Calculated properties

When a neutral aluminum monovacancy in AlZnIr2Mn2Ti2 (P-4m2) (supercell of 32 atoms) is calculated with PBEsol+DMFT, the maximum long-time d-shell magnetic moment in the paramagnetic phase is 3.235 μ_B and the largest instantaneous d-shell moment m_inst is 3.453 μ_B.
When the (100) surface of NaCoF3 (Pnma) (8.4 Å film) is calculated with PBEsol+DMFT (remark: not the ground state), the maximum long-time d-shell magnetic moment in the paramagnetic phase is 2.936 μ_B and the largest instantaneous d-shell moment m_inst is 2.948 μ_B.
We ran PBEsol+DMFT on LuFe4B (P6/mmm) and found that its maximum long-time d-shell magnetic moment in the paramagnetic phase is 1.659 μ_B and its largest instantaneous d-shell moment m_inst is 2.294 μ_B.
When nitrogen incorporated on the carbon sublattice (site 1 of 3) in NbZr4C5 (R-3m) (dopant: N, 5%) is calculated with PBEsol+DMFT, the maximum long-time d-shell magnetic moment in the paramagnetic phase is 0.089 μ_B and the largest instantaneous d-shell moment m_inst is 1.648 μ_B.
When Ti3FeCo2 (P4/mmm) is calculated with PBEsol+DMFT, the maximum long-time d-shell magnetic moment in the paramagnetic phase is 0.461 μ_B, the largest instantaneous d-shell moment m_inst is 1.714 μ_B and the quasi-particle mass in units of the bare band mass is 1.633.
When MoNbO4 (I-4m2) is calculated with PBEsol+DMFT, the maximum long-time d-shell magnetic moment in the paramagnetic phase is 0.239 μ_B, the largest instantaneous d-shell moment m_inst is 1.676 μ_B and the quasi-particle mass in units of the bare band mass is 1.218.
We ran PBEsol+DMFT on a neutral Mn vacancy (next to 3 Ge, 10 Mn and 2 Si) in Mn10Ge3Si3 (P-62m) (32-atom cell) and found that its maximum long-time d-shell magnetic moment in the paramagnetic phase is 3.070 μ_B and its largest instantaneous d-shell moment m_inst is 3.336 μ_B.
We ran PBEsol+DMFT on Ga2Co2Ir2FeMn (P-4m2) and found that its maximum long-time d-shell magnetic moment in the paramagnetic phase is 3.577 μ_B and its largest instantaneous d-shell moment m_inst is 3.743 μ_B.
We ran PBEsol+DMFT on Ni substituting for Hg in cinnabar-type HgSe (P3221) (1 in 12) and found that its maximum long-time d-shell magnetic moment in the paramagnetic phase is 1.783 μ_B and its largest instantaneous d-shell moment m_inst is 1.866 μ_B.
When Ga12Pd11NiHf12 (P3) is calculated with PBEsol+DMFT, the maximum long-time d-shell magnetic moment in the paramagnetic phase is 0.056 μ_B and the largest instantaneous d-shell moment m_inst is 1.055 μ_B.
We ran PBEsol+DMFT on a neutral magnesium monovacancy (site 1 of 2) in FeRuMg2O6 (R3) (supercell of 40 atoms) and found that its maximum long-time d-shell magnetic moment in the paramagnetic phase is 4.282 μ_B and its largest instantaneous d-shell moment m_inst is 4.373 μ_B.
We ran PBEsol+DMFT on Ni3Mn (P6_3/mmc) and found that its maximum long-time d-shell magnetic moment in the paramagnetic phase is 3.467 μ_B and its largest instantaneous d-shell moment m_inst is 3.643 μ_B.
We ran PBEsol+DMFT on CuPd5Re2 (I4/mmm) and found that its maximum long-time d-shell magnetic moment in the paramagnetic phase is 0.043 μ_B, its largest instantaneous d-shell moment m_inst is 0.795 μ_B and its quasi-particle mass in units of the bare band mass is 1.023.
When aluminum incorporated on the cobalt sublattice (site 1 of 3) in NiCo3La2Si4 (C222) (on 1 of 9 sublattice sites) is calculated with PBEsol+DMFT, the maximum long-time d-shell magnetic moment in the paramagnetic phase is 0.495 μ_B and the largest instantaneous d-shell moment m_inst is 1.450 μ_B.
We ran PBEsol+DMFT on Cu4CdCaO6 (Pmm2) and found that its maximum long-time d-shell magnetic moment in the paramagnetic phase is 0.834 μ_B and its largest instantaneous d-shell moment m_inst is 0.936 μ_B.
We ran PBEsol+DMFT on Co7Ti4Ge6 (Im-3m) and found that its maximum long-time d-shell magnetic moment in the paramagnetic phase is 0.160 μ_B and its largest instantaneous d-shell moment m_inst is 1.611 μ_B.